Ti3VGeSi7 [No. 3], neutral silicon-site vacancy (v_Si) (site 6 of 7), 36-atom supercell, elemental reference states by HSE (remark: doubtful: it includes the strain energy of another functional's geometry) → defect formation energy 2.33 eV
K2BaCuN6O12 [No. 69], neutral nitrogen-site vacancy (VN) (site 2 of 3), 44-atom supercell, elemental reference states by r2SCAN+rVV10 (remark: doubtful: it includes the strain energy of another functional's geometry) → defect formation energy 1.19 eV
SrSnF6 [No. 149], neutral lithium interstitial defect (Li_i), 24-atom supercell, elemental reference states by TPSS (remark: doubtful: it includes the strain energy of another functional's geometry) → defect formation energy -1.20 eV
BaPt4In6 [No. 187], neutral indium-site vacancy (VIn) (12-fold site), 33-atom supercell, elemental reference states by SOGGA (remark: doubtful: it includes the strain energy of another functional's geometry) → defect formation energy 2.07 eV